Computed values

Fe3MnO5 in #63 / r2SCAN+U and HSE06 / ε(0): 24.1
As2Ba2O9Te in #2 / r2SCAN meta-GGA / ε(0): 12.1
trimagnesium dinitride in #167 / r2SCAN meta-GGA / ε(0): 11.8
O6Sc2W in #150 / r2SCAN meta-GGA / ε(0): 27.9
CuNi9O10 in #2 / r2SCAN+U and HSE06 / ε(0): 12.3
Ba12Cl5F19 in #189 / r2SCAN meta-GGA / ε(0): 9.9
Nb2Ni3S8 in #55 / r2SCAN meta-GGA / ε(0): 15.6
Cd4BeSe5 in I-4 / r2SCAN and r2SCAN+rVV10 / ε(0): 9.8
M-antimony(III) oxide fluoride / r2SCAN and r2SCAN+rVV10 / ε(0): 13.5
BaVO2(AsO4) in P21/c / r2SCAN meta-GGA / ε(0): 13.0
Ca3N3Ta in #63 / r2SCAN meta-GGA / ε(0): 18.1
CuGaMg2Se4 in #121 / r2SCAN meta-GGA / ε(0): 8.5
YWN3 in P21/m / r2SCAN meta-GGA / ε(0): 19.1
calcium pyrotantalate in #227 / r2SCAN meta-GGA / ε(0): 61.6; vs lab value: Ca2Ta2O7 (monoclinic weberite polytype): static permittivity = 22.6 (ceramic, microwave frequency, corrected for porosity)
ZnFe2(AsO4)2(OH)2 in P21/c / r2SCAN+U and HSE06 / ε(0): 10.2
ErLiSe2 in #166 / r2SCAN meta-GGA / ε(0): 18.6